Simulation summary

formula & space group & system & method & remark & result \\
\hline
vanadium disilicide & P6222 & (10-10) slab, outer planes as cut: V2/Si/Si2/V at depths of 0.0/0.7/1.3/2.0 Å & r²SCAN+rVV10//rev-vdW-DF2 & not checked against measurements & surface energy (at mid-range chemical potentials) 3.5 J/m² \\
reaction MoF* + H* → Mo* + HF* on Mo/Si-terminated tetragonal MoSi2(110) & - & - & rev-vdW-DF2 & the saddle is only one stage's, and another may be higher; DFT didn't follow the whole path & Mo-F distance in the transition state (breaking bond) 4.71 Å; F-H distance in the transition state (forming bond) 0.95 Å; magnitude of the transition state's imaginary frequency (rigid slab) 24 cm-1; net Bader charge on the adsorbate in the transition state -0.17 e; zero-point correction to the forward barrier 0.08 eV \\
F in place of one Ir atom 2.3 Å below the Al/Ir-terminated IrAl(110) surface & - & F relaxes off the site & RPBE on rescaled rev-vdW-DF2 geometries & the same calculation in rev-vdW-DF2 missed its lab check on pure metals & substitution energy (F taken from gaseous HF minus ½ H2, Ir returned to solid Ir) 2.57 eV; segregation energy (from the like site 4.4 Å deep, negative if this site is favored) -0.52 eV \\
the gas-phase ion-pair formation e⁻ + SiH3(OMe) → SiH3⁻ + OCH3⁺ (rearranged) + e⁻ & - & - & r²SCAN-D4//ωB97X-D3(BJ) & not checked against measurements & thermochemical threshold energy at 0 K 10.51 eV \\